Formula, Space group, Functional, Result
Ce2MgCu2, P4/mbm, r²SCAN, n(Ce 5d) per atom summed over filled states 2.6; centroid of the occupied Ce 5d PDOS (E_F = 0) -1.82 eV; n(Ce 4f) per atom summed over filled states 1.1; centroid of the occupied Ce 4f PDOS (E_F = 0) -0.34 eV; n(Cu 3d) per atom summed over filled states 9.7; centroid of the occupied Cu 3d PDOS (E_F = 0) -3.39 eV
Hf2TiNi4Ge4, Immm, r²SCAN, n(Hf 5d) per atom summed over filled states 3.1; centroid of the occupied Hf 5d PDOS (E_F = 0) -3.18 eV; n(Ti 3d) per atom summed over filled states 3.0; centroid of the occupied Ti 3d PDOS (E_F = 0) -1.96 eV; n(Ni 3d) per atom summed over filled states 8.9; centroid of the occupied Ni 3d PDOS (E_F = 0) -2.44 eV
Li2CoFeO4, C2/c, r2SCAN+U, n(Co 3d) per atom summed over filled states 6.8; VBM-referenced center of mass of the occupied Co 3d partial DOS -5.29 eV; n(Fe 3d) per atom summed over filled states 5.7; VBM-referenced center of mass of the occupied Fe 3d partial DOS -5.86 eV; n(O 2p) per atom summed over filled states 5.2; VBM-referenced center of mass of the occupied O 2p partial DOS -3.01 eV
Ag7S2ClF2, Imm2, r²SCAN, n(Ag 4d) per atom summed over filled states 9.8; VBM-referenced center of mass of the occupied Ag 4d partial DOS -3.09 eV; n(S 3p) per atom summed over filled states 4.9; VBM-referenced center of mass of the occupied S 3p partial DOS -3.36 eV; n(Cl 3p) per atom summed over filled states 5.7; VBM-referenced center of mass of the occupied Cl 3p partial DOS -2.71 eV
TaCo2Rh, P4/mmm, r²SCAN, n(Ta 5d) per atom summed over filled states 4.0; centroid of the occupied Ta 5d PDOS (E_F = 0) -3.36 eV; n(Co 3d) per atom summed over filled states 7.8; centroid of the occupied Co 3d PDOS (E_F = 0) -2.05 eV; n(Rh 4d) per atom summed over filled states 8.3; centroid of the occupied Rh 4d PDOS (E_F = 0) -3.32 eV
UCl4F, I4/m, r2SCAN+rVV10, n(F 2p) per atom summed over filled states 5.4; VBM-referenced center of mass of the occupied F 2p partial DOS -5.43 eV
Mg2Pt4CuSi3, P-4m2, r²SCAN, n(Pt 5d) per atom summed over filled states 9.1; centroid of the occupied Pt 5d PDOS (E_F = 0) -4.55 eV; n(Cu 3d) per atom summed over filled states 9.7; centroid of the occupied Cu 3d PDOS (E_F = 0) -2.99 eV; n(Si 3p) per atom summed over filled states 3.1; centroid of the occupied Si 3p PDOS (E_F = 0) -4.60 eV
HfPdAgAl, F-43m, r²SCAN, n(Al 3p) per atom summed over filled states 2.6; centroid of the occupied Al 3p PDOS (E_F = 0) -3.15 eV
RbCr3S3, P63/m, r²SCAN, n(Rb 4p) per atom summed over filled states 6.0; VBM-referenced center of mass of the occupied Rb 4p partial DOS -11.48 eV; n(Cr 3d) per atom summed over filled states 4.9; VBM-referenced center of mass of the occupied Cr 3d partial DOS -1.78 eV; n(S 3p) per atom summed over filled states 4.8; VBM-referenced center of mass of the occupied S 3p partial DOS -3.65 eV
LaY2Pd2Al7, R-3m, r²SCAN, n(La 5d) per atom summed over filled states 2.2; centroid of the occupied La 5d PDOS (E_F = 0) -2.28 eV; n(La 4f) per atom summed over filled states 0.2; centroid of the occupied La 4f PDOS (E_F = 0) -2.06 eV; n(Y 4d) per atom summed over filled states 2.2; centroid of the occupied Y 4d PDOS (E_F = 0) -1.76 eV
LaNiRhSnAs, P4/nmm, r²SCAN, n(Rh 4d) per atom summed over filled states 8.4; centroid of the occupied Rh 4d PDOS (E_F = 0) -2.42 eV; n(Sn 5s) per atom summed over filled states 1.3; centroid of the occupied Sn 5s PDOS (E_F = 0) -7.90 eV; n(Sn 5p) per atom summed over filled states 2.7; centroid of the occupied Sn 5p PDOS (E_F = 0) -2.89 eV
MgPdIn2, Cmcm, r²SCAN, n(Pd 4d) per atom summed over filled states 9.4; centroid of the occupied Pd 4d PDOS (E_F = 0) -3.48 eV; n(In 5s) per atom summed over filled states 1.2; centroid of the occupied In 5s PDOS (E_F = 0) -5.80 eV; n(In 5p) per atom summed over filled states 2.4; centroid of the occupied In 5p PDOS (E_F = 0) -3.27 eV
TaGeAs, P4/nmm, r²SCAN, n(Ta 5d) per atom summed over filled states 4.1; centroid of the occupied Ta 5d PDOS (E_F = 0) -3.27 eV; n(Ge 4s) per atom summed over filled states 1.3; centroid of the occupied Ge 4s PDOS (E_F = 0) -9.83 eV; n(Ge 4p) per atom summed over filled states 2.8; n(As 4s) per atom summed over filled states 1.6
SrCu2Si2, I4/mmm, r²SCAN, n(Cu 3d) per atom summed over filled states 9.7; centroid of the occupied Cu 3d PDOS (E_F = 0) -3.44 eV; n(Si 3p) per atom summed over filled states 3.5; centroid of the occupied Si 3p PDOS (E_F = 0) -2.89 eV
UCl3·7H2O, P-1, r2SCAN+rVV10, n(U 6d) per atom summed over filled states 1.1; VBM-referenced center of mass of the occupied U 6d partial DOS -7.13 eV; n(U 5f) per atom summed over filled states 3.2; VBM-referenced center of mass of the occupied U 5f partial DOS -0.07 eV; n(O 2p) per atom summed over filled states 4.9; VBM-referenced center of mass of the occupied O 2p partial DOS -7.99 eV
Ba5Rh, Pmma, r²SCAN, n(Ba 5p) per atom summed over filled states 6.0; centroid of the occupied Ba 5p PDOS (E_F = 0) -14.42 eV; n(Rh 4d) per atom summed over filled states 9.1; centroid of the occupied Rh 4d PDOS (E_F = 0) -1.63 eV
YNi6As4, P-6m2, r²SCAN, n(Y 4d) per atom summed over filled states 2.4; n(Ni 3d) per atom summed over filled states 8.9; centroid of the occupied Ni 3d PDOS (E_F = 0) -2.27 eV; n(As 4s) per atom summed over filled states 1.6; centroid of the occupied As 4s PDOS (E_F = 0) -12.53 eV; n(As 4p) per atom summed over filled states 3.8
Hf2Co3Sn2, R3m, r²SCAN, n(Sn 5p) per atom summed over filled states 3.1; centroid of the occupied Sn 5p PDOS (E_F = 0) -3.55 eV
ZrFeNiAl, F-43m, r²SCAN, n(Zr 4d) per atom summed over filled states 3.3; centroid of the occupied Zr 4d PDOS (E_F = 0) -2.55 eV; n(Fe 3d) per atom summed over filled states 7.0; centroid of the occupied Fe 3d PDOS (E_F = 0) -1.50 eV; n(Ni 3d) per atom summed over filled states 8.8; centroid of the occupied Ni 3d PDOS (E_F = 0) -2.34 eV
LaAlO3, P-1, r²SCAN, n(O 2p) per atom summed over filled states 5.0; VBM-referenced center of mass of the occupied O 2p partial DOS -1.50 eV
Zr2CoIr2CuAl2, P-4m2, r²SCAN, n(Zr 4d) per atom summed over filled states 3.1; centroid of the occupied Zr 4d PDOS (E_F = 0) -3.09 eV; n(Co 3d) per atom summed over filled states 7.8; centroid of the occupied Co 3d PDOS (E_F = 0) -2.28 eV; n(Ir 5d) per atom summed over filled states 8.0; centroid of the occupied Ir 5d PDOS (E_F = 0) -3.24 eV
CuNpO2(TeO3)2, P-1, r2SCAN+U+rVV10, n(Cu 3d) per atom summed over filled states 9.2; VBM-referenced center of mass of the occupied Cu 3d partial DOS -3.61 eV; n(Np 6d) per atom summed over filled states 1.7; VBM-referenced center of mass of the occupied Np 6d partial DOS -3.90 eV; n(Np 5f) per atom summed over filled states 3.6; VBM-referenced center of mass of the occupied Np 5f partial DOS -1.64 eV
La2Ag3Al5, Ibam, r²SCAN, n(La 5d) per atom summed over filled states 2.3; centroid of the occupied La 5d PDOS (E_F = 0) -1.90 eV; n(La 4f) per atom summed over filled states 0.1; centroid of the occupied La 4f PDOS (E_F = 0) -1.57 eV; n(Ag 4d) per atom summed over filled states 9.7; centroid of the occupied Ag 4d PDOS (E_F = 0) -5.55 eV
Mn4SnTe8, R-3m, r2SCAN+rVV10, n(Mn 3d) per atom summed over filled states 5.5; centroid of the occupied Mn 3d PDOS (E_F = 0) -3.49 eV; n(Sn 5s) per atom summed over filled states 1.7; centroid of the occupied Sn 5s PDOS (E_F = 0) -6.52 eV; n(Sn 5p) per atom summed over filled states 2.0; n(Te 5s) per atom summed over filled states 1.9